Ba2AgO3 [#71]
functional: r²SCANh
density: 6.59 g/cm³
energy above competing phases: -44 meV/atom

Na4(O2)3 [#161], without spin polarization
functional: r²SCAN
density: 2.66 g/cm³
cohesive energy: 3.08 eV/atom
states at Fermi level: 1.337 per eV per atom